CsKLiSb (space group P21/m) | PBEsol+D3 (remark: doubtful: it includes the strain energy of another functional's geometry) | alloy formation enthalpy from the Cmcm parent compounds K2LiSb and Cs2LiSb: -6.905 meV atom⁻¹